DFT results

Formula  Space group  Theory  Cell volume per atom [Å^3/atom]
TiPbBr6  R-3  r2SCAN+rVV10  31.9
Be2CuPt  Fm-3m  DFT (LDA)  10.2
MnCaAsF  P4/nmm  DFT-r2SCAN  17.4
NiLi3N  Pm-3m  DFT-PBEsol  10.9
Nb2Ba3RaO9  P321  DFT-PBEsol  16.7
Pb8MnO  P4/nmm  DFT-r2SCAN  27.9
ReLaBa2O6  I4/m  DFT-r2SCAN  15.8
Sr2YbTaO6  P21/c  DFT-r2SCAN  13.8